DFT results

| Crystal | Space group | System | Functional | Result | experiment |
|---|---|---|---|---|---|
| HfAlNbN3 | P-3m1 | P-3m1 order with 33% unlike pairs | LAK | average DOS within approximately ±0.4 eV of the Fermi level 0.246 states/eV per atom | - |
| infinite-layer LaNiO₂ | - | uniaxial strain ∥ [001]: +2.4%, transverse dimensions constant | LDA | average DOS within approximately ±0.2 eV of the Fermi level 0.327 states/eV per atom; average Fermi velocity 4.694 10⁵ m/s; spin polarisation in the vicinity of the Fermi level -9.98 %; largest local magnetic moment (spin contribution) 0.120 Bohr magnetons | - |
| CGe₃PbSi₃ | P3m1 | - | GFN1-xTB (tight binding) | average DOS within approximately ±0.2 eV of the Fermi level 0.113 states/eV per atom; shear modulus (VRH average) 36.83 GPa; Hill Young's modulus E_H 96.16 GPa; elastic modulus C11 140.2 GPa; elastic modulus C12 58.98 GPa; elastic modulus C13 46.56 GPa | - |
| Al₂GaPt₆Zn₃ | Cmmm | - | PET-OMat-S (machine-learned potential) | shear modulus (VRH average) 58.27 GPa; Hill Young's modulus E_H 156.9 GPa; Poisson's ratio ν_H in the Hill approximation 0.347; v_L (polycrystal) 4.211 km s⁻¹; speed of sound (shear waves, polycrystal) 2.040 km s⁻¹; Debye temperature from elastic constants 278.5 K | - |
| HfMg₂Sc₂ | I4/mmm | in the Mg₂Sc₂Ti lattice | revTPSS | average DOS within approximately ±0.2 eV of the Fermi level 0.817 states/eV per atom | - |
| epsilon-Bi₂O₃ | - | - | GW (G0W0@r²SCAN) | calculated min. direct gap 3.283 eV; median photon energy of the optical transitions 7.060 eV | Bi2O3 (β, tetragonal, P-421c): band gap 2.58 eV |
| In₂KO₂Tl | Cm | P = 6 GPa | MGGAC | calculated band gap 0.00 eV | - |
| Ca2CoPt3 | C2/m | - | PBEsol | net magnetization 0.00 μ_B/atom | - |
| AlB2-type B₂Nb | - | shear strain of +4.5% between the [11-20] and [0001] directions | r²SCAN | spectral reflectance at 589 nm 69.29 %; RI at 589 nm 2.121; k (589 nm) 4.230; RI at 193 nm 2.420; k (193 nm) 1.995 | - |
| LiMnPd₂ | Fm-3m | - | PBEsol | net magnetization 1.11 μ_B/atom | - |
| K2ZrPoO6 | Fm-3m | - | HSE06 | calculated band gap 2.29 eV | - |
| NiSe₄Y₅ | I4/m | - | HSE06 | average DOS within approximately ±0.2 eV of the Fermi level 0.537 states/eV per atom; elastic modulus C11 -774.8 GPa; elastic modulus C12 960.8 GPa; elastic modulus C13 27.46 GPa; elastic modulus C33 178.2 GPa; elastic modulus C44 33.61 GPa | - |